{"formula": "As4Ba3Cu2Mg2", "sg": "No. 164", "xc": "HSE06", "calculated energy band gap [eV]": 0.90}